The reaction [C4H9O3P]H* + Hf(NEtMe)4 → [C4H9O3P]Hf(NEtMe)3* + HNEtMe (Hf(NEtMe)4 = tetrakis(ethylmethylamido)hafnium) at a full inhibitor layer of butylphosphonic acid (bound by BuPO3H2 + OH* → PC4H10O3* + H2O; 3.3 per nm²), less one molecule per cell, on amorphous HfO2 surface bearing 6.7 OH groups per nm² (1.19 nm² cell, gas at 10 Pa) was studied in transition-state theory on ωB97M-V//r2SCAN+rVV10 (remark: not checked against measurements; an unconfirmed saddle; one patch of a glass that a learned potential made; other bonds change too; the separated products may be too high; with estimated vibrations), where its log10(r_net / s⁻¹) per site at 150 °C, competing reactions neglected equals 2.7, its log10(r_net / s⁻¹) per site at 250 °C, competing reactions neglected equals 1.7 and its log10(r_net / s⁻¹) per site at 350 °C, competing reactions neglected equals 0.6.
Within transition-state theory on optB88-vdW//r2SCAN+rVV10, the reaction iPrOH → C3H7O* + H* (by C-H scission, with the H going to the surface's N; iPrOH = isopropanol) on bare TiN(100) (1.16 nm² cell, gas at 10 Pa) (remark: r2SCAN+rVV10 missed its lab check on sticking probabilities; its electronic state is in doubt; the product can fall back, so it assumes a further step that takes 1 s; with estimated vibrations) is found to have a log10(r_net / s⁻¹) per site at 150 °C, competing reactions neglected of -15.6, a log10(r_net / s⁻¹) per site at 250 °C, competing reactions neglected of -15.1, a log10(r_net / s⁻¹) per site at 350 °C, competing reactions neglected of -14.7 and a log10(r_net / s⁻¹) per site at 450 °C, competing reactions neglected of -14.4.
The reaction HfCl4 → HfCl3* + Cl* at a full inhibitor layer of 2,2,6,6-tetramethyl-3,5-heptanedione (enol) (bound by Hthd → C11H19O2* + ½ H2; 1.3 per nm²) on W(110) (clean surface) (1.48 nm² cell, gas at 10 Pa) was studied in transition-state theory on rev-vdW-DF2//r2SCAN+rVV10 (remark: not checked against measurements; from a constrained structure, not a true saddle; the top may be a constrained point on the way into the layer; with estimated vibrations), where its log10(r_net / s⁻¹) per site at 150 °C, competing reactions neglected equals -6.1, its log10(r_net / s⁻¹) per site at 250 °C, competing reactions neglected equals -5.1 and its log10(r_net / s⁻¹) per site at 350 °C, competing reactions neglected equals -5.6.
Within transition-state theory on rev-vdW-DF2//r2SCAN+rVV10, the reaction O-H* + MoO2Br2 → O-MoO2Br* + HBr on β-Si3N4(0001) surface with OH and NH densities of 6.0 and 6.0 nm⁻², respectively (1.50 nm² cell, gas at 10 Pa) (remark: this method missed its lab check on sticking probabilities; the slab has a lower form) is found to have a log10(r_net / s⁻¹) per site at 150 °C, competing reactions neglected of -3.9, a log10(r_net / s⁻¹) per site at 250 °C, competing reactions neglected of -3.2, a log10(r_net / s⁻¹) per site at 350 °C, competing reactions neglected of -2.8 and a log10(r_net / s⁻¹) per site at 450 °C, competing reactions neglected of -2.4.
Within transition-state theory on rev-vdW-DF2//r2SCAN+rVV10, the reaction [C2H3O2]* + Ru(EtCp)2 → EtCp* + [C2H3O2]Ru(EtCp)* (Ru(EtCp)2 = bis(ethylcyclopentadienyl)ruthenium) at a full inhibitor layer of acetic acid (bound by AcOH + OH* → C2H3O2* + H2O; 5.4 per nm²), less one molecule per cell, on amorphous Al2O3 surface bearing 7.2 OH groups per nm² (1.11 nm² cell, gas at 10 Pa) (remark: not checked against measurements; from a constrained structure, not a true saddle; one patch of a glass that a learned potential made; the final products' energy is unknown; the reference layer relaxed to a lower form; the slab has a lower form; with estimated vibrations) is found to have a log10(r_net / s⁻¹) per site at 150 °C, competing reactions neglected of -45.0, a log10(r_net / s⁻¹) per site at 250 °C, competing reactions neglected of -36.9 and a log10(r_net / s⁻¹) per site at 350 °C, competing reactions neglected of -31.4.
The reaction O-[C4H12NSi]* + RuCp2 → O-Ru(C5H5)* + [C4H12NSi]C5H5 (RuCp2 = bis(cyclopentadienyl)ruthenium) at a full inhibitor layer of bis(dimethylamino)dimethylsilane (bound by SiMe2(NMe2)2 + H* → SiC4H12N* + C2H7N; 2.1 per nm²), less one molecule per cell, on amorphous SiO2 surface bearing 4.1 OH groups per nm² (1.45 nm² cell, gas at 10 Pa) was studied in transition-state theory on ωB97M-V//r2SCAN+rVV10 (remark: not checked against measurements; a higher saddle may lie on the way; from a constrained structure, not a true saddle; one patch of a glass that a learned potential made; the reference layer relaxed to a lower form; the slab has a lower form; with estimated vibrations), where its log10(r_net / s⁻¹) per site at 150 °C, competing reactions neglected equals -37.7, its log10(r_net / s⁻¹) per site at 250 °C, competing reactions neglected equals -30.7 and its log10(r_net / s⁻¹) per site at 350 °C, competing reactions neglected equals -25.9.
The reaction HfCpCl3 → C5H4Cl3Hf* + H* (by C-H scission; HfCpCl3 = trichloro(cyclopentadienyl)hafnium) at a full inhibitor layer of butanethiol (bound by BuSH → C4H9S* + ½ H2; 5.7 per nm²), less one molecule per cell, on Ru(0001) (clean surface) (1.57 nm² cell, gas at 10 Pa) was studied in transition-state theory on optB88-vdW//r2SCAN+rVV10 (remark: not checked against measurements; an unconfirmed saddle; assumes that the H is carried off; with estimated vibrations), where its log10(r_net / s⁻¹) per site at 150 °C, competing reactions neglected equals -8.8, its log10(r_net / s⁻¹) per site at 250 °C, competing reactions neglected equals -7.5 and its log10(r_net / s⁻¹) per site at 350 °C, competing reactions neglected equals -6.6.
The reaction C4H10N* + H2O → BuNH2 + OH* at a full inhibitor layer of butylamine (bound by BuNH2 → C4H10N* + ½ H2; 6.1 per nm²) on Cu(111) (clean surface) (1.48 nm² cell, gas at 10 Pa) was studied in transition-state theory on r2SCAN+rVV10 (remark: this method missed its lab check on layers' densities and losses; an unconfirmed saddle; with estimated vibrations), where its log10(r_net / s⁻¹) per site at 150 °C, competing reactions neglected equals -1.1, its log10(r_net / s⁻¹) per site at 250 °C, competing reactions neglected equals -0.3, its log10(r_net / s⁻¹) per site at 350 °C, competing reactions neglected equals 0.3 and its log10(r_net / s⁻¹) per site at 450 °C, competing reactions neglected equals 0.8.
The reaction MoO2Cl2 → MoO2Cl2* (between the inhibitors) at a full inhibitor layer of butanal (bound by butanal → C4H7O* + ½ H2; 5.9 per nm²) on Mo(110) (clean surface) (1.54 nm² cell, gas at 10 Pa) was studied in transition-state theory on rev-vdW-DF2//r2SCAN+rVV10 (remark: not checked against measurements; from a constrained structure, not a true saddle; other bonds change too; the adsorbed precursor is ionized, so this holds only at about one per cell; the top may be a constrained point on the way into the layer; with estimated vibrations), where its log10(r_net / s⁻¹) per site at 250 °C, competing reactions neglected equals -9.3, its log10(r_net / s⁻¹) per site at 400 °C, competing reactions neglected equals -7.5 and its log10(r_net / s⁻¹) per site at 550 °C, competing reactions neglected equals -7.8.
The reaction [C5H7O2]* + Hf(NMe2)4 → NMe2* + [C5H7O2]Hf(NMe2)3* (Hf(NMe2)4 = tetrakis(dimethylamido)hafnium) at a full inhibitor layer of acetylacetone (enol) (bound by Hacac → C5H7O2* + ½ H2; 2.7 per nm²), less one molecule per cell, on Co(0001) (clean surface) (1.47 nm² cell, gas at 10 Pa) was studied in transition-state theory on rev-vdW-DF2//r2SCAN+rVV10 (remark: not checked against measurements; from a constrained structure, not a true saddle; the product can fall back, so it assumes a further step that takes 1 s; with estimated vibrations), where its log10(r_net / s⁻¹) per site at 150 °C, competing reactions neglected equals -11.3, its log10(r_net / s⁻¹) per site at 250 °C, competing reactions neglected equals -12.6 and its log10(r_net / s⁻¹) per site at 350 °C, competing reactions neglected equals -13.6.
The reaction [C2H3O2]* + MoO2Cl2 → Cl* + [C2H3O2]MoO2Cl at a full inhibitor layer of acetic acid (bound by AcOH + OH* → C2H3O2* + H2O; 3.4 per nm²) on OH-terminated a-WO3 (4.1 OH/nm²) as a model for tungsten native oxide (1.46 nm² cell, gas at 10 Pa) was studied in transition-state theory on optB88-vdW//r2SCAN+rVV10 (remark: not checked against measurements; one patch of a glass that a learned potential made; with estimated vibrations), where its log10(r_net / s⁻¹) per site at 250 °C, competing reactions neglected equals -12.7, its log10(r_net / s⁻¹) per site at 400 °C, competing reactions neglected equals -10.1 and its log10(r_net / s⁻¹) per site at 550 °C, competing reactions neglected equals -8.3.